Ru(c-CCHCHCHCHCH)* → Ru* + c-CCHCHCHCHCH* on Ru(0001) was studied in harmonic transition-state theory on r2SCAN+rVV10//rev-vdW-DF2 (remark: the same calculation in rev-vdW-DF2 missed its lab check on barriers), where its log10 of the forward rate coefficient in s⁻¹ at 200 °C equals 8.5, its log10 of the forward rate coefficient in s⁻¹ at 300 °C equals 9.3, its log10 of the forward rate coefficient in s⁻¹ at 400 °C equals 9.8 and its log10 of the reverse rate constant in s⁻¹ at 300 °C, per site at unit coverages equals 9.7.